A surface Rh atom (bonded to 9 Rh, and to S of the adsorbate; 0.1 Å above the adsorbate-free surface's top heavy atom; one of 2 alike) beside intact adsorbed BuSH on bare Rh(111) (coverage 1.01 per nm²) was studied in r2SCAN+rVV10 (remark: at best metastable, as a reacted form is lower), where its shortest bond length Rh-Rh equals 2.65 Å, its longest bond length Rh-Rh equals 2.76 Å and its bond length Rh-S (to the adsorbate) equals 2.25 Å.